Simulation summary

r²SCAN gives monoclinic Ca2 La1 O6 Ta1 (Pc, No. 7) an elastic tensor component C$_{46}$ of -5.4 GPa.

r2SCAN+rVV10 and r2SCAN predicts that orthorhombic As2 Ca1 Sr1 Zn1 (Cmc2$_1$, No. 36) has an elastic tensor component C$_{11}$ of 123 GPa, an elastic tensor component C$_{12}$ of 39.2 GPa, an elastic tensor component C$_{13}$ of 29.1 GPa, an elastic tensor component C$_{22}$ of 94.1 GPa, an elastic tensor component C$_{23}$ of 34.6 GPa and an elastic tensor component C$_{33}$ of 59.7 GPa.

r²SCAN predicts that tetragonal Be1 P4 Si2 Zn1 (I-4, No. 82) has an elastic tensor component C$_{11}$ of 160 GPa, an elastic tensor component C$_{12}$ of 61.5 GPa, an elastic tensor component C$_{13}$ of 65.7 GPa, an elastic tensor component C$_{33}$ of 164 GPa, an elastic tensor component C$_{44}$ of 84.3 GPa and an elastic tensor component C$_{66}$ of 82.2 GPa.

r²SCAN predicts that tetragonal spinel lithium zinc niobate has an elastic tensor component C$_{11}$ of 213 GPa, an elastic tensor component C$_{12}$ of 66.5 GPa, an elastic tensor component C$_{13}$ of 102 GPa, an elastic tensor component C$_{33}$ of 164 GPa, an elastic tensor component C$_{44}$ of 73.8 GPa and an elastic tensor component C$_{66}$ of 29.4 GPa.

r²SCAN gives orthorhombic Ga1 Nd3 O6 (Cmc2$_1$, No. 36) an elastic tensor component C$_{11}$ of 224 GPa, an elastic tensor component C$_{12}$ of 82.1 GPa, an elastic tensor component C$_{13}$ of 93.4 GPa, an elastic tensor component C$_{22}$ of 218 GPa, an elastic tensor component C$_{23}$ of 93.5 GPa and an elastic tensor component C$_{33}$ of 262 GPa.

r2SCAN+U and HSE06 predicts that BaLuFe4O7 (P21) has an elastic tensor component C$_{46}$ of -2.8 GPa.

r²SCAN gives rhombohedral In1 O6 Sb1 Zn2 (R3, No. 146) an elastic tensor component C$_{11}$ of 313 GPa, an elastic tensor component C$_{12}$ of 156 GPa, an elastic tensor component C$_{13}$ of 121 GPa, an elastic tensor component C$_{33}$ of 256 GPa, an elastic tensor component C$_{44}$ of 66.7 GPa and an elastic tensor component C$_{14}$ of 3.5 GPa.

r2SCAN+rVV10 and r2SCAN predicts that AgAlTeSe (Cc) has an elastic tensor component C$_{11}$ of 82.7 GPa, an elastic tensor component C$_{12}$ of 36.3 GPa, an elastic tensor component C$_{13}$ of 48.7 GPa, an elastic tensor component C$_{22}$ of 83.1 GPa, an elastic tensor component C$_{23}$ of 48.8 GPa and an elastic tensor component C$_{33}$ of 65.6 GPa.

r2SCAN+U and HSE06 gives rhombohedral Mg2 O6 Ta1 V1 (R3, No. 146) an elastic tensor component C$_{15}$ of 7.0 GPa.

r²SCAN predicts that Cu2B2SeS3 (C2) has an elastic tensor component C$_{11}$ of 202 GPa, an elastic tensor component C$_{12}$ of 86.7 GPa, an elastic tensor component C$_{13}$ of 61.7 GPa, an elastic tensor component C$_{22}$ of 174 GPa, an elastic tensor component C$_{23}$ of 83.4 GPa and an elastic tensor component C$_{33}$ of 204 GPa.

r2SCAN+rVV10 and r2SCAN predicts that monoclinic Al1 As1 In2 Se3 (Cm, No. 8) has an elastic tensor component C$_{44}$ of 28.6 GPa, an elastic tensor component C$_{55}$ of 16.3 GPa, an elastic tensor component C$_{66}$ of 12.0 GPa, an elastic tensor component C$_{15}$ of -2.8 GPa, an elastic tensor component C$_{25}$ of 3.8 GPa and an elastic tensor component C$_{35}$ of -9.2 GPa.

r2SCAN+rVV10 and r2SCAN predicts that BaMg2BiSb (P3m1) has an elastic tensor component C$_{11}$ of 74.3 GPa, an elastic tensor component C$_{12}$ of 22.0 GPa, an elastic tensor component C$_{13}$ of 21.8 GPa, an elastic tensor component C$_{33}$ of 70.8 GPa, an elastic tensor component C$_{44}$ of 29.5 GPa and an elastic tensor component C$_{14}$ of 7.8 GPa.